GaN (wurtzite), La content 16.7% of cation sites, zero external stress, random alloy modelled by one Ga40La8N48 SQS, no domain walls by DFT (r2SCAN) (remark: the same calculation in r2SCAN+rVV10 missed its lab check) => piezoelectric constant d33 4.8 pm/V, piezoelectric constant d31 -2.5 pm/V, piezoelectric constant d15 -6.5 pm/V, piezoelectric constant d33,f of a clamped film (along c) 2.98 pm/V
α-cristobalite SiO2(101) with 4.9 single silanols per nm², reaction O-Mo(NtBu)2(NMe2)* + H2O → O-Mo(NtBu)(NHtBu)(NMe2)(OH)* (addition across a double bond; following O-H* + Mo(NtBu)2(NMe2)2 → O-Mo(NtBu)2(NMe2)* + HNMe2; the grafted Mo is bonded to one O of the surface), 1.63 nm² cell by transition-state theory on RPBE//r2SCAN+rVV10 (remark: not checked against measurements) => log10 of the rate of crossing the barrier in s⁻¹ (from the gas at 1 Torr, per free site, 100 °C) -18.5, log10 of the rate of crossing the barrier in s⁻¹ (from the gas at 1 Torr, per free site, 200 °C) -14.2, log10 of the rate of crossing the barrier in s⁻¹ (from the gas at 1 Torr, per free site, 300 °C) -11.3, log10 of the rate of crossing the barrier in s⁻¹ (from the gas at 1 Torr, per free site, 400 °C) -9.3